First-principles data

single Rh adatom at a B-type step on Rh(111) with In in every other edge site by transition-state theory on PBEsol (remark: the same calculation in r2SCAN+rVV10 missed its lab check on barriers; the adatom is metastable, as it's lower once it enters or rearranges the surface; the added element's arrangement is assumed) -> hopping rate per path for step descent at 25 °C 3e-06 s⁻¹, hopping rate per path for step descent at 100 °C 0.011 s⁻¹, hopping rate per path for step descent at 250 °C 130 s⁻¹, hopping rate per path for step descent at 400 °C 24000 s⁻¹
a single Co adatom at a close-packed step of Cu(100) by transition-state theory on PBEsol with r²SCAN+rVV10's prefactor (remark: the same calculation in r2SCAN+rVV10 missed its lab check on barriers) -> hopping rate per path for step descent at 25 °C 6.1e-08 s⁻¹, hopping rate per path for step descent at 100 °C 0.00059 s⁻¹, hopping rate per path for step descent at 250 °C 21 s⁻¹, hopping rate per path for step descent at 400 °C 6800 s⁻¹